rev-vdW-DF2 run on Al(acac)(CH₃)₂ on the Al/Ru-terminated RuAl(110) surface, acac: acetylacetonate finished: change in zero-point energy upon adsorption = -0.04 eV, net charge of the adsorbed species by Bader analysis = -0.99 e, adsorption-induced work function shift Δφ for a surface area of 1.77 nm² per adsorbate = -0.46 eV, highest harmonic vibrational frequency of the adsorbate = 3035 cm^-1